With DFT-PBE, we obtain for trigonal TiCoNi2Al2 (space group P3m1) a lattice parameter a of 4.110 Å, a c of 5.101 Å, a mass per unit volume of 6.190 g/cm3, an average nearest-neighbor distance of 2.509 Å and a smallest interatomic separation of 2.499 Å. Calculations on Se on the B site (Se_{B}) (site 2 of 4) in rhombohedral ordered W0.5Mo0.5B2 (space group R3m) (1 out of 16) with DFT (LDA) yield a lattice parameter a of 3.031 Å, a c of 21.02 Å, a ⟨d_NN⟩ (dopant site, 3-fold coordination) of 2.121 Å and a per-atom volume change ΔV/V_0 of 4.652 %.